crystal, space group, case, theory, result
Mg3Zr3Tl2, Amm2, -, MACE-MPA-0 (machine-learned potential), minimum optical phonon frequency ω_min at the Γ point (imaginary modes negative) 55.23 cm^-1
Na4B2O5, C2/c, (100)-plane biaxial strain: +2%, PBE, minimum optical phonon frequency ω_min at the Γ point (imaginary modes negative) 72.83 cm^-1; average high-frequency dielectric constant 2.423; polarization-averaged long-wavelength refractive index 1.557
Co2PdMn, P2_1/m, -, MACE-MPA-0 (machine-learned potential), minimum optical phonon frequency ω_min at the Γ point (imaginary modes negative) 86.27 cm^-1
AgLi3Se2, Cmme, -, PET-OMat-S (machine-learned potential), minimum optical phonon frequency ω_min at the Γ point (imaginary modes negative) -77.40 cm^-1
wurtzite CdSe, P63mc, -1.6% biaxial strain in the (0001) plane, PET-MAD-S 1.6 (machine-learned potential), minimum optical phonon frequency ω_min at the Γ point (imaginary modes negative) 36.26 cm^-1
cristobalite-type BPO4, -, -, PBEsol, minimum optical phonon frequency ω_min at the Γ point (imaginary modes negative) 222.9 cm^-1
Ga2AlAs3, Imm2, "+1.6% (001) biaxial strain, out-of-plane dimension fixed", GFN1-xTB (tight binding), minimum optical phonon frequency ω_min at the Γ point (imaginary modes negative) 63.76 cm^-1
Al3GaN4, Pm-3m, at p = 9 GPa, PET-OMat-S (machine-learned potential), minimum optical phonon frequency ω_min at the Γ point (imaginary modes negative) 217.6 cm^-1
Fe2Ni3, I4/mmm, -, PET-OMat-S (machine-learned potential), minimum optical phonon frequency ω_min at the Γ point (imaginary modes negative) 154.8 cm^-1
SrCoCO2, P4/mmm, -, PET-OMat-S (machine-learned potential), minimum optical phonon frequency ω_min at the Γ point (imaginary modes negative) -199.8 cm^-1
In2AlSbAs2, Imm2, -, WC, minimum optical phonon frequency ω_min at the Γ point (imaginary modes negative) 51.26 cm^-1
MnCoTe2, Pmma, -, SevenNet-l3i5 (machine-learned potential), minimum optical phonon frequency ω_min at the Γ point (imaginary modes negative) -81.61 cm^-1
Ga2TeSe, R3m, at p = 3 GPa, PBEsol+D3, minimum optical phonon frequency ω_min at the Γ point (imaginary modes negative) 50.82 cm^-1
alpha-Zr, P63/mmc, +1.5% biaxial strain in the (10-10) plane, PBE, minimum optical phonon frequency ω_min at the Γ point (imaginary modes negative) 71.46 cm^-1
Ag2PbHfS4, C2/m, -, PET-OMat-S (machine-learned potential), minimum optical phonon frequency ω_min at the Γ point (imaginary modes negative) 34.33 cm^-1
B2 AuZn, -, (001)-plane biaxial strain: +1%, PBEsol, minimum optical phonon frequency ω_min at the Γ point (imaginary modes negative) 138.7 cm^-1
Ag2S, Cmcm, "-1.5% (001) biaxial strain, out-of-plane dimension fixed", RPBE, minimum optical phonon frequency ω_min at the Γ point (imaginary modes negative) 33.19 cm^-1
antifluorite Mg2Sn, -, at p = 2 GPa, CHGNet 0.3.0 (machine-learned potential), minimum optical phonon frequency ω_min at the Γ point (imaginary modes negative) 180.5 cm^-1
CuIn2AsS2, I-4m2, fixed CuIn2SbS2 cell, PET-MAD-S 1.6 (machine-learned potential), minimum optical phonon frequency ω_min at the Γ point (imaginary modes negative) 56.43 cm^-1
β-TaNO, P2_1/c, -, PBE, minimum optical phonon frequency ω_min at the Γ point (imaginary modes negative) 124.5 cm^-1
marcasite-type FeSe2, Pnnm, -, PBE, minimum optical phonon frequency ω_min at the Γ point (imaginary modes negative) 144.3 cm^-1
wurtzite AlP, -, "-3.6% (11-20) biaxial strain, out-of-plane dimension fixed", r2SCAN, minimum optical phonon frequency ω_min at the Γ point (imaginary modes negative) 96.82 cm^-1
RbO3Br, R3m, -, PBE, minimum optical phonon frequency ω_min at the Γ point (imaginary modes negative) 64.34 cm^-1; average high-frequency dielectric constant 2.687; polarization-averaged long-wavelength refractive index 1.639; refractive index difference ne − no -0.142
Sr2PVO6, P4/mmm, -, MACE-MPA-0 (machine-learned potential), minimum optical phonon frequency ω_min at the Γ point (imaginary modes negative) -544.2 cm^-1